Task: estimate the MACE-MPA-0 (machine-learned potential) result for yttrium scandium gallium nitride (YSc2GaN4) (C2/m).
Answer: lowest Γ-point phonon frequency excluding acoustic modes (imaginary reported as negative) -175.5 cm-1

Q: What does PW91 give for HgPSe2 (R-3m) (under 1 GPa pressure)?
A: The electronic density of states near the Fermi level (within about 0.2 eV) is 0.489 states/eV per atom and the avg. Fermi velocity vF is 6.840 10⁵ m/s.